Relaxed structures from a DFT study of the ligand transfer F* + SnCl4 → Cl* + SnFCl3, which hands Cl to a top Si atom (originally bonded to 3 O and 1 F) on α-cristobalite SiO2(101) with 4.9 F per nm²

They can include metastable forms and reference structures, such as a clean host or a free molecule. Learned potentials proposed many of the starting structures, and made any amorphous part.

A slab (Cl4F8H8O56Si32Sn), relaxed in r2SCAN+rVV10 with the first 40 atoms held:
109
Lattice="12.8567 0 0 -2.0524 12.6918 0 0 0 25" pbc="T T F"
H 7.08 2.814 6
H 3.353 5.987 6
H -0.375 9.16 6
H 8.755 12.333 6
H 1.73 0.184 6.474
H 10.859 3.357 6.474
H 7.132 6.53 6.474
H 3.405 9.703 6.474
O 5.86 1.102 7.332
O 2.133 4.275 7.332
O 11.262 7.448 7.332
O 7.535 10.621 7.332
Si 6.589 2.542 7.355
Si 2.862 5.715 7.355
Si -0.866 8.888 7.355
Si 8.264 12.061 7.355
Si 2.254 0.295 7.843
O 9.267 0.518 7.774
Si 11.383 3.467 7.843
O 5.539 3.691 7.774
Si 7.656 6.64 7.843
O 1.812 6.864 7.774
Si 3.929 9.813 7.843
O 10.941 10.037 7.774
O 0 2.816 7.898
O 9.129 5.989 7.898
O 5.402 9.162 7.898
O 1.675 12.335 7.898
Si 5.232 0.017 8.345
O 2.383 1.84 8.29
Si 1.505 3.19 8.345
O 11.512 5.013 8.29
Si 10.634 6.363 8.345
O 7.785 8.186 8.29
Si 6.907 9.536 8.345
O 4.058 11.358 8.29
O 7.806 2.577 8.414
O 4.078 5.75 8.414
O 0.351 8.923 8.414
O 9.481 12.096 8.414
Si 9.104 1.719 8.845
Si 5.378 4.893 8.844
Si 1.649 8.064 8.846
Si 10.779 11.237 8.845
O 10.407 2.674 8.866
O 6.681 5.848 8.865
O 2.952 9.02 8.865
O -0.775 12.193 8.865
O 5.257 0.646 9.834
O 1.532 3.819 9.833
O 10.666 6.994 9.833
O 6.934 10.16 9.836
O 8.902 1.122 10.329
O 5.184 4.301 10.33
O 1.45 7.471 10.332
O 10.577 10.642 10.33
Si 4.702 0.365 11.323
O 0.219 2.108 11.305
Si 0.97 3.539 11.318
O 9.365 5.284 11.309
Si 10.108 6.718 11.321
O 5.636 8.453 11.327
Si 6.379 9.887 11.326
O 1.914 11.619 11.314
O 3.648 1.511 11.743
O -0.069 4.7 11.732
O 9.066 7.878 11.73
O 5.338 11.049 11.734
Si 9.51 1.276 11.82
Si 5.789 4.45 11.822
Si 2.057 7.622 11.824
Si -1.672 10.797 11.82
O 10.976 0.608 11.894
O 7.26 3.793 11.902
O 3.526 6.962 11.898
O -0.202 10.134 11.892
O 9.663 2.831 12.228
O 5.927 6.002 12.247
O 2.2 9.175 12.242
O -1.525 12.352 12.231
Si 12.485 0.991 12.303
Si 8.772 4.167 12.306
Si 5.034 7.336 12.321
Si 1.306 10.509 12.309
O 5.916 0.407 12.385
O 2.18 3.563 12.383
O 11.319 6.752 12.386
O 7.593 9.927 12.388
O 8.521 0.511 12.834
Si 3.493 2.73 12.791
O 4.798 3.663 12.811
Si -0.232 5.904 12.796
O 1.067 6.851 12.831
Si 8.9 9.081 12.796
O 10.199 10.028 12.833
Si 5.171 12.254 12.797
F 12.532 1.561 13.767
F 8.836 4.735 13.77
F 5.081 7.907 13.784
F 1.342 11.08 13.773
F 3.312 2.163 14.244
F -0.436 5.316 14.233
F 8.697 8.487 14.231
F 4.965 11.666 14.234
Cl 2.994 5.469 15.129
Cl 6.416 4.053 15.759
Sn 4.381 4.532 16.715
Cl 3.427 2.64 17.581
Cl 4.692 6.063 18.395

A slab (Cl4F8H8O56Si32Sn), relaxed in r2SCAN+rVV10 with the first 40 atoms held:
109
Lattice="12.8567 0 0 -2.0524 12.6918 0 0 0 25" pbc="T T F"
H 7.08 2.814 6
H 3.353 5.987 6
H -0.375 9.16 6
H 8.755 12.333 6
H 1.73 0.184 6.474
H 10.859 3.357 6.474
H 7.132 6.53 6.474
H 3.405 9.703 6.474
O 5.86 1.102 7.332
O 2.133 4.275 7.332
O 11.262 7.448 7.332
O 7.535 10.621 7.332
Si 6.589 2.542 7.355
Si 2.862 5.715 7.355
Si -0.866 8.888 7.355
Si 8.264 12.061 7.355
Si 2.254 0.295 7.843
O 9.267 0.518 7.774
Si 11.383 3.467 7.843
O 5.539 3.691 7.774
Si 7.656 6.64 7.843
O 1.812 6.864 7.774
Si 3.929 9.813 7.843
O 10.941 10.037 7.774
O 0 2.816 7.898
O 9.129 5.989 7.898
O 5.402 9.162 7.898
O 1.675 12.335 7.898
Si 5.232 0.017 8.345
O 2.383 1.84 8.29
Si 1.505 3.19 8.345
O 11.512 5.013 8.29
Si 10.634 6.363 8.345
O 7.785 8.186 8.29
Si 6.907 9.536 8.345
O 4.058 11.358 8.29
O 7.806 2.577 8.414
O 4.078 5.75 8.414
O 0.351 8.923 8.414
O 9.481 12.096 8.414
Si 9.103 1.718 8.845
Si 5.378 4.893 8.842
Si 1.649 8.065 8.846
Si 10.779 11.237 8.845
O 10.407 2.673 8.865
O 6.681 5.849 8.865
O 2.953 9.02 8.865
O -0.774 12.192 8.865
O 5.256 0.646 9.835
O 1.534 3.817 9.834
O 10.667 6.991 9.834
O 6.934 10.16 9.835
O 8.9 1.122 10.33
O 5.185 4.3 10.326
O 1.449 7.471 10.332
O 10.576 10.642 10.33
Si 4.702 0.355 11.322
O 0.215 2.099 11.294
Si 0.967 3.529 11.317
O 9.368 5.278 11.311
Si 10.111 6.712 11.322
O 5.643 8.445 11.322
Si 6.381 9.882 11.325
O 1.92 11.605 11.305
O 3.641 1.493 11.747
O -0.072 4.69 11.733
O 9.068 7.87 11.734
O 5.338 11.04 11.738
Si 9.506 1.273 11.821
Si 5.788 4.445 11.819
Si 2.057 7.615 11.824
Si -1.672 10.794 11.821
O 10.973 0.603 11.895
O 7.259 3.788 11.897
O 3.529 6.96 11.893
O -0.202 10.132 11.89
O 9.66 2.827 12.234
O -1.528 12.348 12.235
Si 12.482 0.987 12.299
Si 8.769 4.163 12.308
O 5.924 5.994 12.253
Si 5.035 7.332 12.318
O 2.195 9.166 12.252
Si 1.307 10.503 12.307
O 5.913 0.398 12.386
O 2.172 3.546 12.387
O 11.323 6.746 12.387
O 7.596 9.922 12.386
O 8.518 0.507 12.833
Si 3.49 2.718 12.79
O 4.792 3.652 12.797
Si -0.23 5.894 12.797
O 1.073 6.834 12.831
Si 8.902 9.075 12.797
O 10.201 10.022 12.833
Si 5.169 12.247 12.799
F 12.53 1.567 13.759
F 8.825 4.734 13.771
F 5.081 7.912 13.778
F 1.344 11.087 13.766
F 3.32 2.156 14.248
F -0.434 5.307 14.235
F 8.698 8.486 14.234
F 4.966 11.661 14.236
Cl 3.121 5.412 15.144
Cl 6.36 3.522 15.698
Sn 4.445 4.322 16.689
Cl 3.27 2.61 17.652
Cl 5.051 5.845 18.293

A slab (Cl4F8H8O56Si32Sn), relaxed in r2SCAN+rVV10 with the first 40 atoms held:
109
Lattice="12.8567 0 0 -2.0524 12.6918 0 0 0 25" pbc="T T F"
H 7.08 2.814 6
H 3.353 5.987 6
H -0.375 9.16 6
H 8.755 12.333 6
H 1.73 0.184 6.474
H 10.859 3.357 6.474
H 7.132 6.53 6.474
H 3.405 9.703 6.474
O 5.86 1.102 7.332
O 2.133 4.275 7.332
O 11.262 7.448 7.332
O 7.535 10.621 7.332
Si 6.589 2.542 7.355
Si 2.862 5.715 7.355
Si -0.866 8.888 7.355
Si 8.264 12.061 7.355
Si 2.254 0.295 7.843
O 9.267 0.518 7.774
Si 11.383 3.467 7.843
O 5.539 3.691 7.774
Si 7.656 6.64 7.843
O 1.812 6.864 7.774
Si 3.929 9.813 7.843
O 10.941 10.037 7.774
O 0 2.816 7.898
O 9.129 5.989 7.898
O 5.402 9.162 7.898
O 1.675 12.335 7.898
Si 5.232 0.017 8.345
O 2.383 1.84 8.29
Si 1.505 3.19 8.345
O 11.512 5.013 8.29
Si 10.634 6.363 8.345
O 7.785 8.186 8.29
Si 6.907 9.536 8.345
O 4.058 11.358 8.29
O 7.806 2.577 8.414
O 4.078 5.75 8.414
O 0.351 8.923 8.414
O 9.481 12.096 8.414
Si 9.104 1.719 8.846
Si 5.377 4.892 8.845
Si 1.649 8.065 8.846
Si 10.779 11.238 8.845
O 10.407 2.674 8.865
O 6.681 5.847 8.865
O 2.953 9.02 8.865
O -0.774 12.193 8.865
O 5.261 0.648 9.833
O 1.526 3.824 9.83
O 10.668 6.992 9.833
O 6.934 10.16 9.835
O 8.906 1.124 10.331
O 5.176 4.3 10.331
O 1.452 7.471 10.331
O 10.577 10.645 10.331
Si 4.704 0.366 11.32
O 0.228 2.113 11.317
Si 0.973 3.547 11.319
O 9.368 5.285 11.316
Si 10.11 6.72 11.322
O 5.636 8.45 11.324
Si 6.379 9.886 11.325
O 1.911 11.622 11.307
O 3.651 1.515 11.736
O -0.066 4.706 11.737
O 9.066 7.88 11.727
O 5.337 11.047 11.734
Si 9.511 1.279 11.824
Si 5.789 4.448 11.82
Si 2.056 7.626 11.824
Si -1.672 10.799 11.822
O 10.98 0.616 11.903
O 7.261 3.792 11.884
O 3.524 6.962 11.902
O -0.202 10.137 11.894
O 9.66 2.834 12.236
O 5.923 5.999 12.248
O 2.202 9.179 12.238
O -1.525 12.354 12.235
Si 12.489 0.995 12.312
Si 8.767 4.168 12.307
Si 5.033 7.336 12.32
Si 1.307 10.512 12.306
O 5.914 0.404 12.385
O 2.197 3.583 12.366
O 11.319 6.757 12.39
O 7.593 9.927 12.387
O 8.52 0.511 12.833
Si 3.498 2.736 12.78
O 4.814 3.652 12.822
Si -0.231 5.91 12.802
O 1.063 6.861 12.833
Si 8.901 9.081 12.795
O 10.198 10.029 12.834
Si 5.171 12.253 12.796
F 12.539 1.563 13.777
F 8.803 4.734 13.773
F 5.079 7.911 13.782
F 1.349 11.089 13.767
F 3.278 2.157 14.226
F -0.439 5.32 14.237
F 8.698 8.487 14.229
F 4.966 11.666 14.234
Cl 3.013 5.415 15.142
Cl 5.391 2.904 16.613
Sn 3.355 3.932 16.878
Cl 1.618 2.442 16.986
Cl 3.403 5.145 18.828
